| compound | case | functional | remark | Ea relative to separately adsorbed reactants [eV] | reverse reaction barrier with respect to separately adsorbed products [eV] |
|---|---|---|---|---|---|
| the reaction Si3H8* + Br* → SiH3SiH2SiH2* + HBr* on Si-terminated NbSi2(10-12) precovered with 6.5 Br per nm² | 1.53 nm² cell | RPBE//rev-vdW-DF2 | the surface itself rearranges; an adsorbed state may be short-lived; the layer rearranges into a higher form than its reference, and a lower one may exist; only an estimate, as no saddle converged | 2.70 | 1.98 |